## clean Ir(111), surface Ir atom (bonded to 9 Ir, and to Ti of the adsorbate; 0.1 Å above the adsorbate-free surface's top heavy atom) beside intact adsorbed TiCl4, surface coverage 0.98 nm⁻²
RPBE ΔSCF on r²SCAN+rVV10 geometries results
remark: its lab check passed, but had no case like this
binding energy E_b of the iridium 4f7/2 level with respect to the Fermi energy after calibration to one experimental line: 60.47 eV
Ir 4f7/2 core-level shift with respect to the substrate line: -0.34 eV